Calculated properties

According to HSE06, Lu2Ni2In (space group P4/mbm) (r2SCAN structure) has a mean Fermi velocity of 5.78 ×10⁵ m/s.
At the HSE06 level, CaAuIn2 (space group No. 63) (r2SCAN structure, axes a < c < b) shows a mean Fermi velocity of 9.76 ×10⁵ m/s.
At the r²SCAN+SOC level, SrPb3 (space group No. 221) (r2SCAN structure) (remark: the lattice has imaginary phonons at 295 K in one or more functionals) shows a mean Fermi velocity of 7.07 ×10⁵ m/s.
According to r2SCAN, Zr3Pd4 (space group No. 148) (r2SCAN structure) has a mean Fermi velocity of 3.21 ×10⁵ m/s.
According to PBEsol, W3NiB3 (space group No. 63) (r2SCAN structure, axes a < b < c) has a mean Fermi velocity of 5.00 ×10⁵ m/s.
According to PBEsol, Ni2Ge (space group P63/mmc) (r2SCAN structure) (remark: the lattice has imaginary phonons at 295 K in one or more functionals) has a mean Fermi velocity of 4.76 ×10⁵ m/s.
According to PBEsol, CsCl-type ScZn (r2SCAN structure) has a mean Fermi velocity of 4.16 ×10⁵ m/s.
According to r²SCAN+SOC, BaMo3Se3 (space group No. 176) (r2SCAN structure) has a mean Fermi velocity of 5.11 ×10⁵ m/s.
According to PBEsol, LiAg2Ge (space group No. 225) (r2SCAN structure) has a mean Fermi velocity of 10.2 ×10⁵ m/s.
At the r²SCAN+SOC level, ZrAu4 (space group Pnma) (r2SCAN structure, axes b < a < c) shows a mean Fermi velocity of 5.37 ×10⁵ m/s.
At the PBEsol level, β-PdBi2 (r2SCAN structure) (remark: without dispersion, so weakly bound layers or chains may lie too far apart; the lattice has imaginary phonons at 295 K in one or more functionals) shows a mean Fermi velocity of 9.75 ×10⁵ m/s.
At the r2SCAN level, Ca2Ir2Si (space group No. 15) (r2SCAN structure, axes b < c < a) shows a mean Fermi velocity of 4.95 ×10⁵ m/s.